Within PBEsol, a P_Al⁰ center (site 5 of 6) in Al3N2P [Cm] (36-atom supercell, referenced to the pure elements) is found to have a formation enthalpy of 3.12 eV.
The (0001) surface of Fe2Ni7 [P-31m] (6.0 Å film) was studied in HSE06, where its work function φ equals 4.09 eV.